formula; space group; system; theory; result
Sn3S2Se4; No. 12; 2D sheet, 1 monolayer; PBE+rVV10L; IP 5.99 eV
ordered BaPd2PSb0.5As0.5; No. 107; -; GGA-PBE; formation energy per atom -0.75 eV/atom
Zr3Al(111) surface; No. 221; t_film = 5.1 Å; GGA-PBE; specific surface energy 1.67 J m⁻²
NaAlSi; -; (100)-oriented film, ≈8 Å thick, Al → Mg substitution at the outermost Al sites; GGA-PBEsol; work function Φ 3.71 eV
ordered Ga0.5Al1.5O3; No. 146; neutral O monovacancy (V_O) (site 2 of 2), 40-atom supercell, referenced to the pure elements; r²SCAN; formation energy E_f 6.08 eV
CaCdBr4; P2/m; sheet, 1 layer; DFT-LDA; electron affinity χ 4.31 eV
GeSb2Te4; -; Sb-site Bi (Bi_Sb) (site 1 of 2) in a sheet, on 1 of 8 sublattice sites; GGA-PBEsol; "theoretical width of the largest electronic gap close to EF 0.324 eV; theoretical occupied-unoccupied gap 0.324 eV"
Pd4Co2Si3; No. 38; -; SevenNet-0 (machine-learned potential); volume per atom 13.3 Å³/atom